substitutional Cl on the Co site at the Σ3 (112)[1-10] symmetric tilt grain boundary in CoSi2 (fluorite structure), one solute per 1.04 nm² of boundary area; RPBE (remark: not checked against measurements); impurity segregation energy at the most favourable site with respect to a substitutional lattice site in bulk CoSi2 (negative = exothermic): -0.41 eV